Calculated properties

1. interstitial H in amorphous In-Zn oxide (In:Zn = 1:3), 153-atom sample no. 4: HSE (remark: a learned potential made the glass; the activation energy is too high, to judge by measurements; the highest saddle's energy is only estimated) macroscopic migration barrier, highest saddle on the easiest long-range path minus deepest-site energy, q = +1 1.14 eV
2. H interstitial in amorphous In-Ga-Zn-O (In:Ga:Zn = 2:1:1), realization no. 8 of the 171-atom cell: HISS (remark: a learned potential made the glass; the activation energy is too high, to judge by measurements) macroscopic migration barrier, highest saddle on the easiest long-range path minus deepest-site energy, q = +1 1.67 eV